| Formula | Space group | Case | Method | Remark | Result | expt. |
|---|---|---|---|---|---|---|
| α-BeO | - | Ag on the Be site, 1 of 18 replaced | DD-PBE0 | - | calculated widest gap in the density of states around EF 6.072 eV; calculated E_LUMO − E_HOMO 0.000 eV; net spin magnetization integrated over the cell 1 Bohr magnetons; max. atomic spin moment ms 0.358 Bohr magnetons | undoped BeO (P63mc): band gap = 10.6 eV |
| orthorhombic CaZr₂TeO₈ | Cmmm, No. 65 | S_O center (next to 1 Ca, 1 Te and 1 Zr), substitution level 1/16 | DD-RSH-CAM | - | calculated widest gap in the density of states around EF 4.362 eV; calculated E_LUMO − E_HOMO 4.362 eV | - |
| orthorhombic K₂BC₃N₃ | Fdd2, No. 43 | O_N center (5-fold site), substitution level 1/12 | r²SCAN | doubtful: the result may have an error that comes from the set-up or the analysis | calculated widest gap in the density of states around EF 1.490 eV | - |
| LiZrRhSn | F-43m | - | HSE12s | - | calculated widest gap in the density of states around EF 1.604 eV; calculated E_LUMO − E_HOMO 1.604 eV | - |